Simulation summary

Hg2NBr (bromide of Millon's base) in P63/mmc, No. 194 / r²SCAN+rVV10 (remark: without LO-TO splitting) / top optical phonon: 711 cm⁻¹
CdTaVO6 in Cm, No. 8 / r²SCAN / electronic permittivity: 4.88